First-principles data

Compound & System & Method & Remark & ε_HOMO of the starting slab relative to the vacuum level [eV] & Energy of the slab's lowest unoccupied state relative to the vacuum level before reaction [eV] & Change in the supercell dipole moment along the outward surface normal from the pre-reaction surface to the TS [e Å] & Transition-state Hirshfeld charge of the reacting hydrogen atom [e] \\
\hline
OH-functionalized amorphous SiO2 (4.1 groups/nm²) & reaction O-H* + O-Al(acac)2* → (O)2Al(acac)* + Hacac (later ligand exchange; following O-H* + Al(acac)3 → O-Al(acac)2* + Hacac; the grafted Al is bonded to one O of the surface), in-plane supercell area of 1.45 nm² & r2SCAN+rVV10 & one patch of a glass that a learned potential made & -6.10 & -2.33 & -0.04 & 0.11 \\